| Formula | Symmetry | Theory | λ_dip (reflectance) [nm] | dip reflectivity R_dip [%] |
|---|---|---|---|---|
| Ba2In4GaSn3 | P-4m2 | r2SCAN | 750 | 56 |